| crystal | symmetry | theory | result |
|---|---|---|---|
| ClCuO₂Sr₂ | R-3m, no. 166 | r²SCAN | density 3.964 g/cm³; mean distance to the nearest neighbour 2.230 Å; lattice constant a 4.018 Å; lattice constant c 27.53 Å; mean distance from the Cl site to its 6 nearest neighbours 3.146 Å |
| NbRuV | I4mm, no. 107 | r²SCAN | density 9.095 g/cm³; mean distance to the nearest neighbour 2.657 Å; lattice constant a 3.084 Å; lattice constant c 9.404 Å; mean distance from the V site to its 14 nearest neighbours 2.857 Å |
| AcRb₂STe₃Y | Pm, no. 6 | r²SCAN | density 4.875 g/cm³; mean distance to the nearest neighbour 3.158 Å; lattice constant a 7.964 Å; lattice constant b 4.575 Å; lattice constant c 8.777 Å; β of the conventional cell 106.2 ° |
| Cd₄MgS₃Te₂ | R3m, no. 160 | r²SCAN | density 4.766 g/cm³; mean distance to the nearest neighbour 2.610 Å; lattice constant a 4.328 Å; lattice constant c 53.17 Å; mean distance from the Cd site to its 4 nearest neighbours 2.638 Å |
| CoHfNiSc | Amm2, no. 38 | r²SCAN | density 8.970 g/cm³; mean distance to the nearest neighbour 2.593 Å; lattice constant a 4.247 Å; lattice constant b 3.188 Å; lattice constant c 9.328 Å; mean distance from the Sc site to its 7 nearest neighbours 2.665 Å |
| CNTaZr | R3m, no. 160 | r²SCAN | density 10.62 g/cm³; mean distance to the nearest neighbour 2.233 Å; lattice constant a 3.197 Å; lattice constant c 15.80 Å; mean distance from the Zr site to its 6 nearest neighbours 2.310 Å |
| BNb₂ | R-3m, no. 166 | r²SCAN | density 7.633 g/cm³; mean distance to the nearest neighbour 2.380 Å; lattice constant a 3.013 Å; lattice constant c 32.64 Å; mean distance from the Nb site to its first shell of neighbours 2.828 Å |
| Sr4PtPd | C2/m | GGA-PBEsol | density 4.804 g/cm³; mean distance to the nearest neighbour 2.962 Å; lattice constant a 15.71 Å; lattice constant b 4.342 Å; lattice constant c 7.499 Å; β of the conventional cell 118.2 ° |